We ran rev-vdW-DF2 on trigonal Sb₂Se [P3̄m1, #164] and found that its density is 6.15 g/cm³, its energy above competing phases is 5 meV/atom and its states at Fermi level is 0.06 per eV per atom.

When orthorhombic CaTeO₃ [Pnma, #62] is calculated with DFT (r2SCAN), the density is 4.76 g/cm³, the energy above competing phases is 32 meV/atom and the cohesive energy is 4.68 eV/atom.

We ran DFT (r2SCAN) on trigonal Rb₃MgTiBr₉ [P3m1, #156] and found that its density is 3.81 g/cm³, its energy above competing phases is 56 meV/atom and its cohesive energy is 3.17 eV/atom.

We ran r²SCAN+rVV10 on h-BN [P63/mmc] and found that its density is 2.33 g/cm³, its energy above competing phases is -1229 meV/atom and its cohesive energy is 6.96 eV/atom. When BN (P63/mmc) is measured, the density is 2.25 g/cm³ (graphite-like, crystal specific gravity) and the cohesive energy is 6.6 eV per atom (hexagonal).

When Zr3TaO3NS4 [C2/m] is calculated with DFT (r2SCAN), the density is 6.58 g/cm³, the energy above competing phases is 107 meV/atom and the cohesive energy is 6.48 eV/atom.

We ran DFT (r2SCAN) on trigonal Cu₂CoAlO₄ [P3̄m1, #164] and found that its density is 5.85 g/cm³, its energy above competing phases is -1 meV/atom and its cohesive energy is 5.12 eV/atom.

When hexagonal HfTe [P6̄m2, #187] is calculated with DFT-PBEsol, the density is 11.21 g/cm³, the energy above competing phases is -13 meV/atom and the states at Fermi level is 0.08 per eV per atom.

We ran DFT (r2SCAN) on MgZnCl4 [P2/m] and found that its density is 2.82 g/cm³, its energy above competing phases is 21 meV/atom and its cohesive energy is 3.15 eV/atom.